SnCuBa in P-6m2, neutral Ba vacancy (V_Ba), calculated in a cell of 24 atoms
functional: PBEsol
density of states within about 0.4 eV of the Fermi energy: 0.780 states/eV per atom

Ga4In2Te5Se, Sb substitutional on Te (Sb_Te) (site 3 of 5) in a sheet, 1 in every 15 substituted
functional: HSE12
remark: doubtful
ionization potential: 5.8 eV